First-principles data

r²SCAN predicts that the Ga vacancy at the As core of the vacancy-type Frank partial dislocation in GaAs [F-43m, #216] (Burgers vector 1/3⟨111⟩, line along ⟨110⟩, fault plane (111), lowest core structure found, one defect per 16.0 Å of line) (remark: not checked against measurements; includes the potential of a charged line, which depends on the cell) has a charge transition level ε(0/-1) at the dislocation core, relative to the bulk VBM of 0.35 eV.

r²SCAN predicts that a vacancy on the Ga sublattice at the P core of the Lomer edge dislocation in GaP [F-43m, #216] (Burgers vector 1/2⟨110⟩, line along ⟨110⟩, glide plane (001), core structure: 5/7 ring, one defect per 15.4 Å of line) (remark: not checked against measurements; the crystal between the cell's cores is strongly sheared) has a Fermi level above the bulk VBM at which the defect in the bulk changes between charge states +3 and +1 of 0.11 eV, a Fermi level above the bulk VBM at which the defect in the bulk changes between charge states +1 and -2 of 0.65 eV and a Fermi level above the bulk VBM at which the defect in the bulk changes between charge states -2 and -3 of 0.90 eV.